First-principles data

interstitial O in amorphous In-Zn oxide (In:Zn = 1:2), at a site where it rests at charge 0 as a peroxide ion, with O bonded to Zn at 1.97 Å, Zn at 2.08 Å, and O bonded to In at 2.13 Å, In at 2.23 Å, Zn at 2.42 Å by DD-PBE0 (remark: a learned potential made the glass; not checked against measurements, and a related check on crystals missed; a single hole may be bound too weakly; one site in one model; includes a lasting rearrangement of the glass) => correlation energy U including structural relaxation -0.73 eV